Simulation summary

Task: estimate the r2SCAN meta-GGA result for a Zn atom (bonded to 4 O; 3.99 Å from the defect) at an O vacancy with one H 2.6 Å away (charge -1; as H on metal; the missing O was bonded to 1 Ga and 3 Zn; the metals nearest to the vacant site are Ga at 1.5 Å, Zn at 1.7 Å, Zn at 1.8 Å, Zn at 3.0 Å and Ga at 3.3 Å) in amorphous phase of In-Ga-Zn-O with 1:3:2 cation stoichiometry (remark: not checked against measurements; a learned potential made the glass; metals trap two of the electrons, and in HSE06 such forms are almost never as stable as charge +1; without the cell's charged background, about 0.2 eV higher per unit of positive charge; with the core hole its sign may differ).
Answer: Zn 1s binding energy shift in the initial-state approximation, relative to the Zn mean in the pristine film -0.46 eV and initial-state ΔBE(Zn 1s) vs. the same atom without the defect -0.47 eV

Task: estimate the r2SCAN meta-GGA result for a Zn atom (bonded to 4 O; 3.24 Å from the defect) at an O vacancy with one H 3.2 Å away (charge -1; as H on metal; the missing O was bonded to 3 In and 1 Ga; the metals nearest to the vacant site are Zn at 1.4 Å, In at 1.8 Å, In at 2.3 Å, Ga at 3.0 Å and Ga at 3.5 Å) in low-density a-InGaZnO4 model with ρ = 5.53 g·cm⁻³ (remark: not checked against measurements; a learned potential made the glass; metals trap two of the electrons, and in HSE06 such forms are almost never as stable as charge +1; includes a lasting rearrangement of the glass; without the cell's charged background, about 0.2 eV higher per unit of positive charge; with the core hole its sign may differ).
Answer: Zn 1s binding energy shift in the initial-state approximation, relative to the Zn mean in the pristine film -0.26 eV and initial-state ΔBE(Zn 1s) vs. the same atom without the defect -0.21 eV

Task: estimate the r2SCAN meta-GGA result for a Zn atom (neighbours O at 1.95, 1.96 and 2.00 Å; H at 1.66 Å; nearest metal Zn at 2.76 Å; 1.66 Å from the defect) at an O vacancy holding one H (charge +1; as H on metal; the missing O was bonded to 1 Ga and 3 Zn; nearest metals Zn at 1.8 Å, Zn at 2.0 Å, Zn at 2.3 Å, Ga at 2.9 Å and Zn at 3.4 Å) in amorphous In-Ga-Zn oxide (In:Ga:Zn = 2:1:3) (remark: not checked against measurements; a learned potential made the glass; without the cell's charged background, about 0.2 eV higher per unit of positive charge; with the core hole its sign may differ).
Answer: Zn 1s binding energy shift in the initial-state approximation, relative to the Zn mean in the pristine film 0.18 eV and initial-state ΔBE(Zn 1s) vs. the same atom without the defect 0.53 eV

Q: What does r2SCAN meta-GGA give for a Zn atom (bonded to 5 O; 3.55 Å from the defect) at interstitial H (charge -1; as a hydroxyl; nearest metals Ga at 2.5 Å, Zn at 2.7 Å, Ga at 2.8 Å, Zn at 2.9 Å and In at 2.9 Å) in amorphous In-Ga-Zn oxide (In:Ga:Zn = 1:3:6) (remark: not checked against measurements; a learned potential made the glass; metals trap two of the electrons, and in HSE06 such forms are almost never as stable as charge +1; includes a lasting rearrangement of the glass; without the cell's charged background, about 0.2 eV higher per unit of positive charge; with the core hole its sign may differ)?
A: The Zn 1s binding energy shift in the initial-state approximation, relative to the Zn mean in the pristine film is -0.17 eV and the initial-state ΔBE(Zn 1s) vs. the same atom without the defect is -0.04 eV.

Q: What does r2SCAN meta-GGA give for a Zn atom (bonded to 3 O and 1 H; to 4 O without the defect; 1.73 Å from the defect) at an O vacancy holding two H (charge 0; as two H on metals; the missing O was bonded to 2 Ga and 1 Zn; nearest metals Ga at 1.7 Å, Ga at 1.9 Å, Zn at 2.0 Å, Ga at 3.0 Å and Ga at 3.2 Å) in non-crystalline Ga-Zn oxide of metal composition Ga:Zn = 5:1 (remark: not checked against measurements; a learned potential made the glass; with the core hole its sign may differ)?
A: The Zn 1s binding energy shift in the initial-state approximation, relative to the Zn mean in the pristine film is -0.12 eV and the initial-state ΔBE(Zn 1s) vs. the same atom without the defect is 0.28 eV.

Task: estimate the r2SCAN meta-GGA result for a Zn atom (bonded to 4 O; to 5 O without the defect; 2.30 Å from the defect) at an O vacancy with one H 2.9 Å away (charge -1; as H on metal; the missing O was bonded to 2 In, 1 Ga and 1 Zn; the metals nearest to the vacant site are Ga at 1.6 Å, In at 1.9 Å, Zn at 2.3 Å, In at 2.3 Å and Zn at 3.0 Å) in amorphous In-Ga-Zn oxide (In:Ga:Zn = 2:1:1) (remark: not checked against measurements; a learned potential made the glass; it may ionize in a larger cell; metals trap two of the electrons, and in HSE06 such forms are almost never as stable as charge +1; without the cell's charged background, about 0.2 eV higher per unit of positive charge; with the core hole its sign may differ).
Answer: Zn 1s binding energy shift in the initial-state approximation, relative to the Zn mean in the pristine film 0.08 eV and initial-state ΔBE(Zn 1s) vs. the same atom without the defect 0.16 eV

Task: estimate the r2SCAN meta-GGA result for a Zn atom (bonded to 4 O; 3.64 Å from the defect) at interstitial H (charge -1; as a hydroxyl; nearest metals Zn at 2.2 Å, Zn at 2.2 Å, Zn at 2.6 Å, In at 2.7 Å and In at 2.9 Å) in non-crystalline In-Zn oxide of metal composition In:Zn = 1:2 (remark: not checked against measurements; a learned potential made the glass; it may ionize in a larger cell; metals trap two of the electrons, and in HSE06 such forms are almost never as stable as charge +1; without the cell's charged background, about 0.2 eV higher per unit of positive charge; with the core hole its sign may differ).
Answer: Zn 1s binding energy shift in the initial-state approximation, relative to the Zn mean in the pristine film 0.04 eV and initial-state ΔBE(Zn 1s) vs. the same atom without the defect 0.30 eV

Q: What does r2SCAN meta-GGA give for a Zn atom (bonded to 3 O and 1 H; to 4 O without the defect; 1.77 Å from the defect) at an O vacancy holding one H (charge -1; as H on metal; the missing O was bonded to 1 In and 2 Zn; nearest metals Zn at 1.7 Å, In at 1.9 Å, Zn at 2.0 Å, Zn at 3.1 Å and Zn at 3.4 Å) in amorphous In-Zn oxide (In:Zn = 1:1) (remark: not checked against measurements; a learned potential made the glass; it may ionize in a larger cell; metals trap two of the electrons, and in HSE06 such forms are almost never as stable as charge +1; without the cell's charged background, about 0.2 eV higher per unit of positive charge; with the core hole its sign may differ)?
A: The Zn 1s binding energy shift in the initial-state approximation, relative to the Zn mean in the pristine film is 0.26 eV and the initial-state ΔBE(Zn 1s) vs. the same atom without the defect is 0.13 eV.

Q: What does r2SCAN meta-GGA give for a Zn atom (with a share of the trapped electrons; neighbours O at 1.94, 2.10 and 2.14 Å; nearest metal Zn at 2.42 Å; 1.59 Å from the defect) at an O vacancy (charge 0; the missing O was bonded to 1 Ga and 2 Zn; nearest metals Zn at 1.6 Å, Zn at 1.6 Å, Ga at 2.4 Å, Zn at 2.7 Å and Zn at 2.8 Å) in non-crystalline Ga-Zn oxide of metal composition Ga:Zn = 1:5 (remark: not checked against measurements; a learned potential made the glass; with the core hole its sign may differ)?
A: The Zn 1s binding energy shift in the initial-state approximation, relative to the Zn mean in the pristine film is 0.51 eV and the initial-state ΔBE(Zn 1s) vs. the same atom without the defect is 0.47 eV.

Task: estimate the r2SCAN meta-GGA result for a Zn atom (bonded to 5 O; to 4 O without the defect; 2.65 Å from the defect) at an O vacancy holding two H (charge 0; as two H on metals; the missing O was bonded to 2 In, 1 Ga and 1 Zn; nearest metals Zn at 1.7 Å, Ga at 2.0 Å, In at 2.8 Å, In at 2.8 Å and In at 3.2 Å) in amorphous phase of In-Ga-Zn-O with 3:2:1 cation stoichiometry (remark: not checked against measurements; a learned potential made the glass; includes a lasting rearrangement of the glass; with the core hole its sign may differ).
Answer: Zn 1s binding energy shift in the initial-state approximation, relative to the Zn mean in the pristine film 0.06 eV and initial-state ΔBE(Zn 1s) vs. the same atom without the defect -0.31 eV

Q: What does r2SCAN meta-GGA give for a Zn atom (bonded to 3 O; to 4 O without the defect; 2.22 Å from the defect) at an O vacancy (charge 0; the missing O was bonded to 4 Zn; nearest metals Zn at 1.5 Å, Zn at 1.6 Å, Zn at 1.9 Å, Zn at 2.2 Å and Zn at 3.1 Å) in non-crystalline Ga-Zn oxide of metal composition Ga:Zn = 1:2 (remark: not checked against measurements; a learned potential made the glass; with the core hole its sign may differ)?
A: The Zn 1s binding energy shift in the initial-state approximation, relative to the Zn mean in the pristine film is 0.99 eV and the initial-state ΔBE(Zn 1s) vs. the same atom without the defect is 0.80 eV.

Q: What does r2SCAN meta-GGA give for a Zn atom (bonded to 4 O and 1 H; to 4 O without the defect; 2.02 Å from the defect) at interstitial H (charge -1; as H on metal; nearest metals Zn at 1.6 Å, Zn at 1.7 Å, Zn at 2.0 Å, Zn at 2.6 Å and Zn at 3.4 Å) in non-crystalline In-Zn oxide of metal composition In:Zn = 1:3 (remark: not checked against measurements; a learned potential made the glass; usually not the lowest form at this charge; without the cell's charged background, about 0.2 eV higher per unit of positive charge; with the core hole its sign may differ)?
A: The Zn 1s binding energy shift in the initial-state approximation, relative to the Zn mean in the pristine film is -0.14 eV and the initial-state ΔBE(Zn 1s) vs. the same atom without the defect is -0.03 eV.

Q: What does r2SCAN meta-GGA give for a Zn atom (bonded to 4 O; 3.73 Å from the defect) at interstitial H (charge -1; as H on metal; nearest metals Ga at 1.6 Å, Zn at 1.8 Å, Zn at 3.0 Å, Ga at 3.4 Å and Ga at 3.4 Å) in amorphous Ga-Zn oxide (Ga:Zn = 2:1) (remark: not checked against measurements; a learned potential made the glass; usually not the lowest form at this charge; without the cell's charged background, about 0.2 eV higher per unit of positive charge; with the core hole its sign may differ)?
A: The Zn 1s binding energy shift in the initial-state approximation, relative to the Zn mean in the pristine film is -0.32 eV and the initial-state ΔBE(Zn 1s) vs. the same atom without the defect is -0.08 eV.

Q: What does r2SCAN meta-GGA give for a Zn atom (bonded to 4 O; to 5 O without the defect; 2.55 Å from the defect) at interstitial H (charge -1; as a hydroxyl; nearest metals Zn at 2.5 Å, In at 2.7 Å, In at 2.9 Å, In at 2.9 Å and In at 3.1 Å) in non-crystalline In-Zn oxide of metal composition In:Zn = 5:1 (remark: not checked against measurements; a learned potential made the glass; it may ionize in a larger cell; metals trap two of the electrons, and in HSE06 such forms are almost never as stable as charge +1; includes a lasting rearrangement of the glass; without the cell's charged background, about 0.2 eV higher per unit of positive charge; with the core hole its sign may differ)?
A: The Zn 1s binding energy shift in the initial-state approximation, relative to the Zn mean in the pristine film is 0.50 eV and the initial-state ΔBE(Zn 1s) vs. the same atom without the defect is 0.20 eV.

Task: estimate the r2SCAN meta-GGA result for a Zn atom (bonded to 4 O; 2.46 Å from the defect) at interstitial H (charge +1; as a hydroxyl; nearest metals Ga at 2.4 Å, Ga at 2.4 Å, Zn at 2.5 Å, Zn at 2.6 Å and Zn at 2.9 Å) in non-crystalline Ga-Zn oxide of metal composition Ga:Zn = 1:1 (remark: not checked against measurements; a learned potential made the glass; without the cell's charged background, about 0.2 eV higher per unit of positive charge; with the core hole its sign may differ).
Answer: Zn 1s binding energy shift in the initial-state approximation, relative to the Zn mean in the pristine film 0.42 eV and initial-state ΔBE(Zn 1s) vs. the same atom without the defect 0.30 eV

Task: estimate the r2SCAN meta-GGA result for a Zn atom (bonded to 4 O; 2.35 Å from the defect) at interstitial H (charge -1; as a hydroxyl; nearest metals Zn at 2.3 Å, Zn at 2.4 Å, Zn at 2.5 Å, In at 2.9 Å and Zn at 2.9 Å) in amorphous In-Ga-Zn oxide (In:Ga:Zn = 5:1:6) (remark: not checked against measurements; a learned potential made the glass; it may ionize in a larger cell; metals trap two of the electrons, and in HSE06 such forms are almost never as stable as charge +1; includes a lasting rearrangement of the glass; without the cell's charged background, about 0.2 eV higher per unit of positive charge; with the core hole its sign may differ).
Answer: Zn 1s binding energy shift in the initial-state approximation, relative to the Zn mean in the pristine film 0.33 eV and initial-state ΔBE(Zn 1s) vs. the same atom without the defect -0.57 eV

Task: estimate the r2SCAN meta-GGA result for a Zn atom (bonded to 4 O; 3.44 Å from the defect) at interstitial H (charge +1; as a hydroxyl; nearest metals Ga at 2.4 Å, Zn at 2.6 Å, Ga at 2.7 Å, Ga at 3.3 Å and In at 3.4 Å) in amorphous phase of In-Ga-Zn-O with 1:2:1 cation stoichiometry (remark: not checked against measurements; a learned potential made the glass; without the cell's charged background, about 0.2 eV higher per unit of positive charge; with the core hole its sign may differ).
Answer: Zn 1s binding energy shift in the initial-state approximation, relative to the Zn mean in the pristine film 0.45 eV and initial-state ΔBE(Zn 1s) vs. the same atom without the defect 0.13 eV

Q: What does r2SCAN meta-GGA give for a Zn atom (bonded to 3 O and 1 H; to 4 O without the defect; 1.72 Å from the defect) at an O vacancy holding one H (charge +1; as H on metal; the missing O was bonded to 2 In and 2 Zn; nearest metals Zn at 1.8 Å, Zn at 2.0 Å, In at 2.1 Å, In at 3.0 Å and In at 3.7 Å) in non-crystalline In-Zn oxide of metal composition In:Zn = 2:1 (remark: not checked against measurements; a learned potential made the glass; includes a lasting rearrangement of the glass; without the cell's charged background, about 0.2 eV higher per unit of positive charge; with the core hole its sign may differ)?
A: The Zn 1s binding energy shift in the initial-state approximation, relative to the Zn mean in the pristine film is 0.81 eV and the initial-state ΔBE(Zn 1s) vs. the same atom without the defect is 0.79 eV.

Q: What does r2SCAN meta-GGA give for a Zn atom (bonded to 4 O; 3.89 Å from the defect) at an O vacancy (charge 0; the missing O was bonded to 2 Ga and 2 Zn; nearest metals Ga at 1.5 Å, Ga at 1.6 Å, Zn at 2.5 Å, Zn at 2.8 Å and Zn at 3.3 Å) in amorphous phase of In-Ga-Zn-O with 1:1:4 cation stoichiometry (remark: not checked against measurements; a learned potential made the glass; includes a lasting rearrangement of the glass; with the core hole its sign may differ)?
A: The Zn 1s binding energy shift in the initial-state approximation, relative to the Zn mean in the pristine film is -0.11 eV and the initial-state ΔBE(Zn 1s) vs. the same atom without the defect is -0.16 eV.

Task: estimate the r2SCAN meta-GGA result for a Zn atom (bonded to 4 O; 3.89 Å from the defect) at an O vacancy holding one H (charge -1; as H on metal; the missing O was bonded to 1 Ga and 2 Zn; nearest metals Zn at 1.6 Å, Ga at 1.7 Å, Zn at 2.1 Å, Zn at 3.2 Å and Ga at 3.3 Å) in amorphous phase of In-Ga-Zn-O with 1:1:2 cation stoichiometry (remark: not checked against measurements; a learned potential made the glass; it may ionize in a larger cell; metals trap two of the electrons, and in HSE06 such forms are almost never as stable as charge +1; without the cell's charged background, about 0.2 eV higher per unit of positive charge; with the core hole its sign may differ).
Answer: Zn 1s binding energy shift in the initial-state approximation, relative to the Zn mean in the pristine film 0.20 eV and initial-state ΔBE(Zn 1s) vs. the same atom without the defect -0.01 eV

Q: What does r2SCAN meta-GGA give for a Zn atom (bonded to 4 O; 2.35 Å from the defect) (the lower in shift of 2 such) at interstitial H (charge -1; as a hydroxyl; nearest metals Zn at 2.3 Å, Zn at 2.3 Å, Zn at 2.6 Å, In at 2.6 Å and In at 2.6 Å) in non-crystalline In-Zn oxide of metal composition In:Zn = 1:5 (remark: not checked against measurements; a learned potential made the glass; metals trap two of the electrons, and in HSE06 such forms are almost never as stable as charge +1; without the cell's charged background, about 0.2 eV higher per unit of positive charge; with the core hole its sign may differ)?
A: The Zn 1s binding energy shift in the initial-state approximation, relative to the Zn mean in the pristine film is 0.08 eV and the initial-state ΔBE(Zn 1s) vs. the same atom without the defect is 0.09 eV.

Q: What does r2SCAN meta-GGA give for a Zn atom (bonded to 5 O; 2.84 Å from the defect) at an O vacancy (charge 0; the missing O was bonded to 2 Ga and 1 Zn; nearest metals Ga at 1.3 Å, Zn at 1.9 Å, Ga at 2.7 Å, Zn at 2.8 Å and In at 3.4 Å) in amorphous phase of In-Ga-Zn-O with 2:1:2 cation stoichiometry (remark: not checked against measurements; a learned potential made the glass; includes a lasting rearrangement of the glass; with the core hole its sign may differ)?
A: The Zn 1s binding energy shift in the initial-state approximation, relative to the Zn mean in the pristine film is -0.53 eV and the initial-state ΔBE(Zn 1s) vs. the same atom without the defect is 0.00 eV.

Task: estimate the r2SCAN meta-GGA result for a Zn atom (bonded to 4 O; 3.64 Å from the defect) at an O vacancy holding one H (charge +1; as H on metal; the missing O was bonded to 1 In, 1 Ga and 1 Zn; nearest metals Ga at 2.1 Å, Zn at 2.1 Å, In at 2.7 Å, Ga at 2.7 Å and Zn at 3.1 Å) in amorphous phase of In-Ga-Zn-O with 1:4:1 cation stoichiometry (remark: not checked against measurements; a learned potential made the glass; without the cell's charged background, about 0.2 eV higher per unit of positive charge; with the core hole its sign may differ).
Answer: Zn 1s binding energy shift in the initial-state approximation, relative to the Zn mean in the pristine film 0.02 eV and initial-state ΔBE(Zn 1s) vs. the same atom without the defect 0.08 eV

Task: estimate the r2SCAN meta-GGA result for a Zn atom (bonded to 4 O; 2.77 Å from the defect) at interstitial H (charge -1; as a hydroxyl; nearest metals Ga at 2.3 Å, Zn at 2.5 Å, Zn at 2.8 Å, Ga at 2.9 Å and In at 2.9 Å) in amorphous phase of In-Ga-Zn-O with 2:3:1 cation stoichiometry (remark: not checked against measurements; a learned potential made the glass; it may ionize in a larger cell; metals trap two of the electrons, and in HSE06 such forms are almost never as stable as charge +1; without the cell's charged background, about 0.2 eV higher per unit of positive charge; with the core hole its sign may differ).
Answer: Zn 1s binding energy shift in the initial-state approximation, relative to the Zn mean in the pristine film -0.30 eV and initial-state ΔBE(Zn 1s) vs. the same atom without the defect -0.04 eV